DFT results

PdCo3 in Pm-3m by DFT-PBEsol (remark: doubtful: it includes the strain energy of another functional's geometry) => E_form 0.08 eV per atom